Calculated properties

Allen and Dynes's formula in PBEsol predicts that Pb (space group Fm-3m, No. 225) (mu star: 0.09) has a superconducting temperature by Allen and Dynes's formula of 5.6 K. In the lab, it shows a superconducting temperature of 7.2 K (bulk).